DFT results

* glassy InGaZnO4, H atom (of a hydroxyl; nearest O at 0.970 and 2.75 Å; its O has In at 2.18 Å (which has 5 O), In at 2.23 Å (6 O), In at 2.52 Å (6 O)) at interstitial H (charge +1; as a hydroxyl; nearest metals In at 2.6 Å, In at 2.6 Å, In at 2.8 Å, Ga at 3.3 Å and In at 3.3 Å): LAK on r2SCAN geometries (remark: such values missed their lab check, which had only other elements; a learned potential made the glass) C_Q(²H) 0.292 MHz, asymmetry parameter of the nuclear quadrupole interaction 0.07
* CH3C(C)CC(CH3)CHO* → CH3C(C)CC(CH3)CO* + H* on Ru(10-11): harmonic transition-state theory on r2SCAN+rVV10//rev-vdW-DF2 (remark: the same calculation in rev-vdW-DF2 missed its lab check on barriers) 200 °C forward rate constant, log10(k/s⁻¹) 12.6, 300 °C forward rate constant, log10(k/s⁻¹) 12.7, 400 °C forward rate constant, log10(k/s⁻¹) 12.8, base-10 logarithm of the per-site reverse rate constant in s⁻¹ at 300 °C and unit coverages 6.9
* CH3C(O)CHC(CH2)O* → CH2C(O)CHC(CH2)O* + H* on Mo(321): optB88-vdW//rev-vdW-DF2 (remark: the same calculation in rev-vdW-DF2 missed its lab check) Ea from the adsorbed reactant 0.60 eV
* alpha-quartz SiO2 (space group P3221, No. 154), Cr_Si, charge 0, spin 1, about C2 symmetry, nucleus: Cr with 4 O at 1.74 Å, part of the defect and with the most spin: DD-PBE0 on HSE06 geometries (remark: not checked against measurements) nuclear quadrupole coupling e²qQ/h of ⁵³Cr 2.37 MHz
* gaseous SbOBr, name: bromooxoantimony: ωB97M-V//ωB97X-D3(BJ) (remark: not checked against measurements) vertical ionization energy 10.04 eV, IP_ad 9.71 eV, vertical electron affinity EA_v 1.81 eV, adiabatic electron affinity Eea 2.05 eV, vertical electron detachment energy of the anion 2.20 eV
* bare Co(0001), reaction [C6H5N]H* + Hf(NMe2)4 → [C6H5N]Hf(NMe2)3* + HNMe2 (Hf(NMe2)4 = tetrakis(dimethylamido)hafnium) at a full inhibitor layer of aniline (bound by aniline → C6H6N* + ½ H2; 2.0 per nm²), less one molecule per cell,, 1.47 nm² cell, gas at 10 Pa: transition-state theory on r2SCAN+rVV10 (remark: not checked against measurements; with estimated vibrations) base-10 logarithm of the per-site net rate in s⁻¹ at 150 °C, assuming no competing reactions 3.3, base-10 logarithm of the per-site net rate in s⁻¹ at 250 °C, assuming no competing reactions 1.7, base-10 logarithm of the per-site net rate in s⁻¹ at 350 °C, assuming no competing reactions 0.6
* the gas-phase reaction [InH2(NEt2)]2 → 2 InH2(NEt2): r2SCAN-D4//PBE0-D3(BJ) (remark: not checked against measurements) dissociation enthalpy at 298 K 199.0 kJ mol⁻¹
* *PF2 → *PF + *F on t-MoSi2(112) (tetragonal phase, Si-terminated): RPBE//rev-vdW-DF2 (remark: not checked against measurements) surface reaction energy ΔE, each adsorbate in its own cell -1.34 eV
* (2×1)-reconstructed Si(100) carrying one H on every dimer atom, etch step H2O2(g) → H2O (near the surface, with no covalent bond to it) + O (on the site's own Si and its neighbour Si), with the surface's Si-Si (the named bond) parted (the first reaction of H2O2 near the Si-Si dimer bond of (*Si)2(*SiH)Si(OH)), surface area of 1.18 nm² per cell: transition-state theory on r2SCAN+rVV10 (remark: this method missed its lab check on barriers; another bond may react more easily) log10 r (r in s⁻¹ per free site) from the gas phase at 1 Torr, 25 °C -2.3, log10 r (r in s⁻¹ per free site) from the gas phase at 1 Torr, 250 °C -0.7, log10 r (r in s⁻¹ per free site) from the gas phase at 1 Torr, 600 °C 0.4, log10 k_ads→TS (s⁻¹) at 25 °C, adsorbed state as reactant 2.0, log10 k_ads→TS (s⁻¹) at 250 °C, adsorbed state as reactant 6.2, log10 k_ads→TS (s⁻¹) at 600 °C, adsorbed state as reactant 8.4
* the reaction CH3C* → CH3* + C* on W(110): optB88-vdW//rev-vdW-DF2 (remark: the same calculation in rev-vdW-DF2 missed its lab check) Ea from the adsorbed reactant 1.75 eV
* bare amorphous HfO2 surface, ligand transfer O* + Hacnac → O-H* + acnac* (acnac = 4-iminopent-2-en-2-olate), which hands acnac to a top Hf atom (originally bonded to 5 O), surface area of 1.19 nm² per cell: r2SCAN+rVV10 (remark: not checked against measurements; one patch of a glass that a learned potential made) activation energy from the adsorbed state 0.43 eV, ETS − E_separated reactants -2.09 eV, transition-state energy relative to the final state, ETS − EFS 0.01 eV
* baddeleyite (ZrO2), N_O–N_O complex, charge +3, at a 3-fold site of O, C1 symmetry, atom: the other of the defect's two N, with 1 N and 3 Zr as neighbours: r2SCAN highest single-atom vibrational wavenumber with all other atoms frozen 1348 cm-1, Einstein-oscillator wavenumber ν̃_E for one atom vibrating along its second-stiffest axis in an otherwise rigid lattice 427 cm-1, Einstein wavenumber along the softest principal axis (all other atoms fixed) 306 cm-1
* 6-atom Ru cluster on TiN(111), with a full layer of O in the places of the next N, and H on one O in three, minimum-energy piled-up or vertical arrangement: r2SCAN+rVV10 (remark: an idealized termination) d_min(Ru-Ru) in the cluster 2.26 Å, shortest distance to a surface O atom 2.03 Å, qB(cluster) 0.65 e, total Hirshfeld spin moment of the cluster 3.1 Bohr magnetons, adhesion energy from a single-point free-cluster reference at the supported geometry (positive if bound) 3.66 eV
* polar Pca2₁ phase of Hf0.5Zr0.5O2 with 6.25 cat.% Ca and compensating vacancies on 3.12% of O sites, (111) growth plane, 0% biaxial strain, disorder represented by a single quasi-random Hf15Zr15Ca2O62 supercell: PBEsol (remark: not checked against measurements) mean static dielectric constant at fixed strain 24.1, static dielectric constant normal to the film at fixed strain 24.5, mean electronic dielectric constant 5.17, static k value along the long a-axis at fixed strain 21.1, static dielectric constant along b at fixed strain 25.1, κ along the polar axis c (static, fixed strain) 26.1
* interstitial H atom in the vicinity of the a-HfO2/a-SiO2 interface, site in a-SiO2 at 2.1 Å from interface no. 1, bound to 1 O in the +1 state and to 1 Hf plus 1 Si in the -1 state: HSE06 (remark: one site in one model; not converged with the cell's size; its depth differs with its charge; this method missed its lab check; includes rebonding) mass-weighted distortion ΔQ (+1/-1) 17.1 amu^½ Å
* V_O defect in the interface region of a-Al2O3 on a-InGaZn4O7, z = 6.7 Å into a-InGaZn4O7 (z = 0 at interface 2), bonding neighbors: 1 Ga, 1 In, 1 Zn: TASK (remark: one site in one model; the glass itself may hold the carrier; not converged with the cell's size; a lower structure may be missing; the same calculation in HSE06 missed its lab check) thermodynamic transition level ε(+2/0) relative to the valence band maximum of amorphous InGaZn4O7 0.81 eV